First-principles data

Formula; Space group; Method; Result
Ba2MgZr3O9; P4/mmm; r2SCAN+rVV10; "DOS effective mass of electrons m_de 0.95 m_e; hole density-of-states effective mass 7.74 m_e; minimum CB to CB+1 separation ΔE_min around the CBM 0.52 eV; electron effective mass in the lightest direction 0.73 m_e; largest principal value of the conduction-band effective mass tensor 2.67 m_e; energy of the lowest opposite-spin conduction state above the conduction band minimum 0.00 eV"
Sr3Al3N5; P-1; a calculation of effective masses (r2SCAN on HSE06's structure, without spin-orbit coupling); "DOS effective mass of electrons m_de 0.35 m_e; hole density-of-states effective mass 5.07 m_e; mean hole effective mass m_h* 2.79 m_e; minimum CB to CB+1 separation ΔE_min around the CBM 0.90 eV; electron effective mass in the lightest direction 0.32 m_e; largest principal value of the conduction-band effective mass tensor 0.41 m_e"
SiTeS; P21/c; r2SCAN+rVV10, without spin-orbit coupling, at 300 K; "DOS effective mass of electrons m_de 2.18 m_e; hole density-of-states effective mass 4.73 m_e"
Ca2CdS3; Fdd2; r2SCAN; "DOS effective mass of electrons m_de 0.37 m_e; hole density-of-states effective mass 11.37 m_e; minimum CB to CB+1 separation ΔE_min around the CBM 0.61 eV; electron effective mass in the lightest direction 0.35 m_e; largest principal value of the conduction-band effective mass tensor 0.40 m_e; energy of the lowest opposite-spin conduction state above the conduction band minimum 0.00 eV"
TiGeO3; R-3; r2SCAN; "DOS effective mass of electrons m_de 7.80 m_e; hole density-of-states effective mass 0.62 m_e; minimum CB to CB+1 separation ΔE_min around the CBM 0.12 eV; electron effective mass in the lightest direction 1.80 m_e; largest principal value of the conduction-band effective mass tensor 2.26 m_e; energy of the lowest opposite-spin conduction state above the conduction band minimum 0.00 eV"
ZnAlAsS; R3m; r2SCAN; "DOS effective mass of electrons m_de 0.20 m_e; hole density-of-states effective mass 1.30 m_e; minimum CB to CB+1 separation ΔE_min around the CBM 1.49 eV; electron effective mass in the lightest direction 0.20 m_e; largest principal value of the conduction-band effective mass tensor 0.22 m_e; energy of the lowest opposite-spin conduction state above the conduction band minimum 0.00 eV"
ZnAl4As4Se; R3m; r2SCAN+rVV10; "DOS effective mass of electrons m_de 0.84 m_e; hole density-of-states effective mass 1.79 m_e; minimum CB to CB+1 separation ΔE_min around the CBM 0.51 eV; electron effective mass in the lightest direction 0.32 m_e; largest principal value of the conduction-band effective mass tensor 0.48 m_e; energy of the lowest opposite-spin conduction state above the conduction band minimum 0.00 eV"
RbLaSiS4; Pnma; r2SCAN; "DOS effective mass of electrons m_de 3.48 m_e; hole density-of-states effective mass 3.06 m_e; minimum CB to CB+1 separation ΔE_min around the CBM 0.00 eV; electron effective mass in the lightest direction 1.10 m_e; energy of the lowest opposite-spin conduction state above the conduction band minimum 0.00 eV; energy of the next band above the CBM at the same k-point, relative to the CBM 0.00 eV"